Simulation summary

- unsupported 6-cation-layer Hf$_{0.5}$Zr$_{0.5}$O$_2$ (112) slab cleaved from the tetragonal P42/nmc phase, indexed on a 3.6 × 3.6 × 5.2 Å cell, Hf and Zr in alternate planes, bare: LDA on r2SCAN+rVV10 geometries (remark: not checked against measurements; the film left that phase as it relaxed, and what it became depends on the search) slab energy in excess of the bulk crystal divided by the total area of both surfaces 1.657 J m-2, E$_{rel}$ (reference: bulk monoclinic P21/c) 716.9 meV per cation, absolute difference in E$_{vac}$ between the top and bottom surfaces 0.00 eV
- unsupported 8-cation-layer HfO$_2$ (101) slab cleaved from the tetragonal P42/nmc phase, indexed on a 3.6 × 3.6 × 5.2 Å cell, in-plane lattice relaxed, with areas as cut, bare: PBEsol on r2SCAN+rVV10 geometries (remark: not checked against measurements; the film left that phase as it relaxed, and what it became depends on the search) slab energy in excess of the bulk crystal divided by the total area of both surfaces 0.673 J m-2, E$_{rel}$ (reference: bulk monoclinic P21/c) 252.2 meV per cation, absolute difference in E$_{vac}$ between the top and bottom surfaces 0.00 eV
- unsupported 2-cation-layer ZrO$_2$ (001) slab cleaved from the tetragonal P42/nmc phase, indexed on a 3.6 × 3.6 × 5.2 Å cell, with 2 H2O taken up on each face per 26 Å² cell: one-shot HSE06 on r2SCAN+rVV10 orbitals and geometries (remark: not checked against measurements; the film left that phase as it relaxed, and what it became depends on the search) slab energy in excess of the bulk crystal and free H$_2$O at 0 K, divided by the total area of both surfaces -0.064 J m-2, E − E$_{ref}$ (ref.: bulk monoclinic P21/c with isolated H$_2$O at 0 K) 45.2 meV per cation
- freestanding (0001)-oriented film of wurtzite GaN (P63mc, 4 cation layers thick), bare, faces named by its polarization as cut: r2SCAN on r2SCAN+rVV10 geometries (remark: not checked against measurements; the film left that phase as it relaxed, and what it became depends on the search) slab energy in excess of the bulk crystal divided by the total area of both surfaces 2.471 J m-2, energy relative to bulk wurtzite (P63mc) 677.3 meV per cation, E$_{vac}$(P+ face) − E$_{vac}$(P− face) 0.01 eV